DFT results

Q: What does rev-vdW-DF2//r2SCAN+rVV10 give for the reaction [C2H3O2]* + HfCl4 → Cl* + [C2H3O2]HfCl3* at a full inhibitor layer of acetic acid (bound by AcOH → C2H3O2* + ½ H2; 6.8 per nm²) on bare (0001) face of cobalt (1.47 nm² periodic slab model) (remark: not checked against measurements)?
A: The energy of the adsorbed products relative to the separated reactants is -1.08 eV.

Q: What does optB88-vdW//r2SCAN+rVV10 give for the reaction [C5H4N]* + HfCp2Me2 → Me* + [C5H4N]Hf(C5H5)2Me* (HfCp2Me2 = bis(cyclopentadienyl)dimethylhafnium) at a full inhibitor layer of pyridine (bound by pyridine → C5H4N* + ½ H2; 4.7 per nm²), less one molecule per cell, on bare W(110) (1.48 nm² cell) (remark: not checked against measurements)?
A: The energy of the adsorbed products relative to the separated reactants is 0.19 eV.

Task: estimate the r2SCAN+rVV10//rev-vdW-DF2 result for the reaction Ni(CH3CH(CH3)NCHCHNC(CH3)CH3)(iPr-dad)* → Ni(iPr-dad)* + CH3CH(CH3)NCHCHNC(CH3)CH3* on Al/Ni-terminated NiAl(110) (iPr-dad: 1,4-diisopropyl-1,4-diazabutadiene) (remark: this method puts whole depositions too far uphill).
Answer: ΔE_rxn (species adsorbed separately) -0.33 eV

Task: estimate the optB88-vdW//rev-vdW-DF2 result for MoO(OH)Br2(a) → MoO2Br2(a) + H(a) on the Si-terminated (112) face of the tetragonal polymorph of MoSi2 (remark: this method puts whole depositions too far uphill; the surface itself rearranges).
Answer: ΔE_rxn (species adsorbed separately) -0.31 eV

Q: What does RPBE//rev-vdW-DF2 give for CH3NH2* dissociation to CH2NH2* + H* at the (111) surface of copper (remark: not checked against measurements)?
A: The ΔE_rxn (species adsorbed separately) is 1.14 eV.

Task: estimate the r2SCAN+rVV10 result for the etch step HBr(g) → Br (on 1 Ti) + H (on 1 O) (HBr splitting its H-Br bond, starting over Ti and O) on bare anatase TiO2(001) (1.28 nm² cell) (remark: not checked against measurements).
Answer: reaction energy from the separated reactants to the product -2.28 eV

Q: What does rev-vdW-DF2 give for Me-amd* + H2O2* → HMe-amd* + OOH* on the Ir(111) surface (HMe-amd: N,N'-dimethylacetamidine, Me-amd: N,N'-dimethylacetamidinate) (remark: not checked against measurements)?
A: The ΔE_rxn (species adsorbed separately) is 0.10 eV.

Task: estimate the optB88-vdW//rev-vdW-DF2 result for CH3CH(CH3)OH* dissociation to CH3C(CH3)OH* + H* at the (111) surface of rhodium (remark: not checked against measurements).
Answer: ΔE_rxn (species adsorbed separately) -0.02 eV

Q: What does RPBE//rev-vdW-DF2 give for the MoO2I2* + Zn* → MoO2I* + ZnI* step on the (110) surface of Mo (remark: this method puts whole depositions too far uphill; a bond is so stretched that an adsorbate may be little more than its pieces)?
A: The ΔE_rxn (species adsorbed separately) is -0.11 eV.

Q: What does optB88-vdW//rev-vdW-DF2 give for NH2N* decomposition to NHN* + H* over Mo/N-terminated β-Mo2N(001) (remark: not checked against measurements)?
A: The ΔE_rxn (species adsorbed separately) is -0.67 eV.

Q: What does r2SCAN+rVV10//rev-vdW-DF2 give for TiBr* → Ti* + Br* on the N,Ti-terminated (100) face of TiN (remark: this method puts whole depositions too far uphill)?
A: The ΔE_rxn (species adsorbed separately) is 1.23 eV.

Task: estimate the rev-vdW-DF2 result for Al(CH3CH(CH2)CH3)Br* → AlBr* + CH3CH(CH2)CH3* on the Al-terminated Al3Ti(110) surface (remark: this method puts whole depositions too far uphill).
Answer: ΔE_rxn (species adsorbed separately) 0.50 eV

Q: What does optB88-vdW//rev-vdW-DF2 give for Al(CH3)3 dissociation into Al(CH3)2 and CH3 on the Al-terminated (110) surface of γ-TiAl (remark: this method puts whole depositions too far uphill)?
A: The ΔE_rxn (species adsorbed separately) is 0.07 eV.

Q: What does optB88-vdW//r2SCAN+rVV10 give for the reaction O-H* + MoO2Cl2 → O-MoO2Cl* + HCl at a full inhibitor layer of acetic acid (bound by AcOH + OH* → C2H3O2* + H2O; 5.7 per nm²), less one molecule per cell, on model of the native oxide film on cobalt, wurtzite CoO(0001) with bridging OH at a surface density of 5.7 nm⁻² (1.40 nm² periodic slab model) (remark: not checked against measurements; this method nearly closes the oxide's gap)?
A: The energy of the adsorbed products relative to the separated reactants is -1.48 eV and the reaction energy to the fully separated products, referenced to the separated reactants is -1.01 eV.

Task: estimate the r2SCAN+rVV10 result for the reaction Si-CH3 + HCl → Si-Cl + CH4 of one molecule with one Si-CH3 bond in Si22C22O33H66 model of organosilicate glass (SiCOH) with a methyl-to-silicon ratio of 1 (one representative site, d(Si–C) = 1.84 Å, attacked Si bound to 3 O + 1 C, leaving C to 3 H + 1 Si, ∠Si–C–X = 111°, 111°, 111°) (remark: this method missed its lab check on reaction energies; the glass is a bond-switching model).
Answer: reaction energy E_rxn (w.r.t. the isolated molecule and bare glass, by-product outgassed, negative if downhill) -1.10 eV

Q: What does ωB97M-V//r2SCAN+rVV10 give for the reaction O-H* + HfCl4 → O-HfCl3* + HCl at a full inhibitor layer of bis(dimethylamino)dimethylsilane (bound by SiMe2(NMe2)2 + H* → SiC4H12N* + C2H7N; 1.7 per nm²) on amorphous HfO2 with 6.7 OH per 100 Å² of surface (1.19 nm² periodic slab model) (remark: not checked against measurements; one patch of a glass that a learned potential made; other bonds change too)?
A: The energy of the adsorbed products relative to the separated reactants is -2.42 eV and the reaction energy to the fully separated products, referenced to the separated reactants is -2.06 eV.

Task: estimate the r2SCAN on r2SCAN+rVV10 geometries result for the reaction Si-CH3 + HCl → Si-Cl + CH4 of one molecule with one Si-CH3 bond in amorphous carbon-doped silicon oxide (SiCOH) with a methyl/Si molar ratio of one third (represented by Si30C10O55H30) (minimum over the sampled bonds of this type) (remark: the same calculation in r2SCAN+rVV10 missed its lab check on reaction energies; the glass is a bond-switching model).
Answer: reaction energy E_rxn (w.r.t. the isolated molecule and bare glass, by-product outgassed, negative if downhill) -1.04 eV

Task: estimate the RPBE//rev-vdW-DF2 result for the surface reaction AlH(CH3)2Br_ads → AlH(CH3)2_ads + Br_ads on Al3Sc(111), Al/Sc termination (remark: this method puts whole depositions too far uphill).
Answer: ΔE_rxn (species adsorbed separately) -0.11 eV

Task: estimate the PBE0-D3(BJ) on r2SCAN+rVV10 geometries result for the reaction Si-N + HBr → Si-Br + H-N of one molecule with one Si-N bond in hydrogenated amorphous silicon nitride (SiN:H) with 20% H (modelled as Si44N62H26) (at one 1.79 Å bond picked for a low transition state, with the attacked Si bonded to 1 H and 3 N, and the leaving N to 1 H and 2 Si at angles of 119° and 126° to the bond) (remark: the same calculation in r2SCAN+rVV10 missed its lab check on reaction energies; the glass is a bond-switching model; the molecule falls apart with no barrier; the attacked bond doesn't fully break; includes a lasting rearrangement of the glass).
Answer: net reaction energy E_rxn (reference: molecule in vacuum and empty glass matrix, negative values favorable) -0.95 eV

Task: estimate the r2SCAN+rVV10//rev-vdW-DF2 result for the reaction SiHI2(a) → SiHI(a) + I(a) on IrSi(011), Si termination, b < a < c axis convention (remark: not checked against measurements).
Answer: ΔE_rxn (species adsorbed separately) -0.51 eV

Q: What does rev-vdW-DF2//r2SCAN+rVV10 give for the reaction OH* + CF3COOH → O2CCF3* + H2O (surface group's replacement) on α-Al2O3(0001), hydroxylated, 15.3 bridging OH groups/nm² (1.37 nm² simulation cell) (remark: not checked against measurements)?
A: The reaction energy with both reactants and products at infinite separation is -0.26 eV.

Q: What does RPBE//rev-vdW-DF2 give for the reaction cyclo[C(CH2CH3)CH(O)CHCHCHCH]* + O* → cyclo[C(CH2CH2)CH(O)CHCHCHCH]* + OH* on Ru(10-15) (remark: not checked against measurements)?
A: The ΔE_rxn (species adsorbed separately) is 0.09 eV.

Task: estimate the rev-vdW-DF2//r2SCAN+rVV10 result for the etch step *ReF3 + *F → ReF4(g) (the Re is an adatom, and takes F from the terrace) on Re(0001) with 8.6 F per nm² on its terrace (1.05 nm² cell) (remark: not checked against measurements).
Answer: E_rxn to the adsorbed product state -0.12 eV

Task: estimate the HSE06-D3(BJ)//r2SCAN+rVV10 result for the etch step (*O)3Si(CH3) + HCl(g) → (*O)3SiCl + CH4(g) (HCl replacing CH3) on amorphous SiO2 with 4.1 Si-CH3 per nm² (at the Si that starts bonded to O at 1.61, O at 1.64, O at 1.66 and C at 1.84 Å, whose 1.84 Å bond breaks, 1.45 nm² cell) (remark: not checked against measurements; may include the release of crowding strain; one patch of a glass that a learned potential made; one site of one small amorphous model).
Answer: E_rxn (non-interacting products minus non-interacting reactants) -0.99 eV, reaction energy from separated reactants to adsorbed products -1.23 eV and desorption energy E_des of the volatile product 0.24 eV